thermal ALD of CuAl on Al/Cu-terminated η2-CuAl(001) (axes b < c < a) from [Cu(iPr-amd)]2, then Al(CH3)3, doses: 10 Pa for 2 s then 100 Pa for 10 s, with 5 s purges, iPr-amd: N,N'-diisopropylacetamidinate; a mean-field microkinetic model on optB88-vdW//rev-vdW-DF2 (worse than guessing on published processes) (remark: this model missed its lab check; growth from the precursor alone may be false; the precursor already loosens a ligand as it lands; the model has no sink for the precursor's carbon, so any that stays limits growth; saturation is unsure, as dense layers rebuild the surface; no growth of CuAl, with solid C favoured; that may be false, as this functional puts deposition too far uphill; not yet steady); net growth per cycle of aluminum at a deposition temperature of 300 °C: 0.029 atoms/nm²; net growth per cycle of copper at a deposition temperature of 300 °C: 0.024 atoms/nm²
thermal ALD of NiAl on Al/Ni-terminated NiAl(110) from Ni(dmap)2, then Al(CH3)3, doses: 10 Pa for 2 s then 100 Pa for 10 s, with 5 s purges, dmap: 1-dimethylamino-2-propoxide; a mean-field microkinetic model on optB88-vdW//rev-vdW-DF2 (worse than guessing on published processes) (remark: this model missed its lab check; growth from the precursor alone may be false; the model has no sink for the precursor's carbon, so any that stays limits growth; unlimited, CVD-like growth from an endless supply of gas, off the film's composition, with solid C favoured); net growth per cycle of aluminum at a deposition temperature of 100 °C: 0.00 atoms/nm²; net growth per cycle of nickel at a deposition temperature of 100 °C: 0.26 atoms/nm²
thermal ABC-type ALD of CoAl (A = Co₂(CO)₈, B = AlCl₃, C = H₂) on Al/Co-terminated CoAl(110), doses: 10 Pa for 2 s then 100 Pa for 10 s then 100 Pa for 10 s, with 5 s purges; a mean-field microkinetic model on r2SCAN+rVV10//rev-vdW-DF2 (worse than guessing on published processes) (remark: this model missed its lab check; growth from the precursor alone may be false; the model has no sink for the precursor's carbon, so any that stays limits growth; the slab's lower magnetic state isn't used; unlimited, CVD-like growth from an endless supply of gas, off the film's composition, with solid C favoured); net growth per cycle of aluminum at a deposition temperature of 200 °C: 0.00 atoms/nm²; net growth per cycle of aluminum at a deposition temperature of 300 °C: 0.0080 atoms/nm²